Computed values

BaCaMg in I4mm by r2SCAN meta-GGA → lattice constant a 4.172 Å, lattice constant c 14.55 Å
Ta₃NbIr₅ intermetallic in Imm2, no. 44 by r2SCAN meta-GGA (remark: doubtful: the cells may differ in a second way, such as a distortion that only some of them made, so their differences needn't come from the stated change) → lattice constant a 3.927 Å, lattice constant b 8.349 Å, lattice constant c 8.681 Å